Simulation summary

Task: estimate the GFN1-xTB (tight binding) result for ZnTi2O4 (space group Fd-3m) (+1% biaxial strain in the (111) plane).
Answer: density of states within about 0.4 eV of the Fermi energy 1.305 states/eV per atom, energy relative to the unstrained structure 1.070 meV/atom and average in-plane stress (tensile positive) 1.383 GPa

Task: estimate the LDA result for TaRhCoCu (space group F-43m).
Answer: V/N 12.8 Å3/atom

Task: estimate the r²SCAN result for Pb2YNbO6 (space group C2/m) (on the lattice of Pb2LaNbO6).
Answer: strong-absorption edge at α = 10 × 10⁴ cm⁻¹ 3.707 eV, R(589 nm) 19.10 %, refractive index at 589 nm 2.553, Im(ñ) at 589 nm 0.000, refractive index at 193 nm 1.996 and Im(ñ) at 193 nm 1.505

Q: What does PBEsol+D3(BJ) give for MgIn2P2 (space group P6_3/mmc)?
A: The V/N is 21.5 Å3/atom.

Q: What does GW (G₀W₀@r2SCAN) give for Li2Ba7Sn2P12O40 (space group P-1)?
A: The theoretical lowest direct bandgap is 6.697 eV.

Q: What does PBEsol give for SrPbMo2O8 (space group I-4)?
A: The V/N is 14.6 Å3/atom.

Q: What does r²SCAN give for Mg2Sc2MnS6 (space group C2/m)?
A: The lattice constant a is 6.343 angstrom, the b is 11.16 angstrom, the cell parameter along the c axis is 6.366 angstrom, the density is 3.006 g/cm³, the mean nearest-neighbour (NN) spacing is 2.550 angstrom and the cell angle beta (conventional cell) is 109.0 deg.

Q: What does LDA give for Ni2In (space group Cmcm)?
A: The density of states within about 0.2 eV of the Fermi energy is 0.732 states/eV per atom.

Task: estimate the r²SCAN result for Sr2Pd2Al (space group Fdd2) (-1% biaxial strain in the (001) plane).
Answer: maximum distance from Pd to its first-shell neighbors 2.557 angstrom and lattice strain Δd/d0 of the (001) planes 0.949 %

Task: estimate the GLLB-SC result for alpha-B (space group R-3m) (+2.4% biaxial strain in the (11-20) plane, other dimensions held).
Answer: effective mass of electrons 0.55 mₑ
Experimentally, unstrained B (β-rhombohedral, R-3m) has an electron mass of 4.5 m_e.

Q: What does PBEsol give for AlB4P5 (space group Imm2) (remark: doubtful: the gap is so narrow that the bands may be inverted)?
A: The effective mass of electrons is 0.30 mₑ.

Q: What does PBEsol give for ZrAl2 (space group P6222) (remark: doubtful: the cell is unstable against strain in DFT)?
A: The elastic stiffness coefficient c11 is 10.15 GPa, the elastic stiffness coefficient c12 is 148.5 GPa, the elastic stiffness coefficient c13 is 67.99 GPa, the elastic stiffness coefficient c33 is 200.1 GPa and the elastic stiffness coefficient c44 is -115.2 GPa.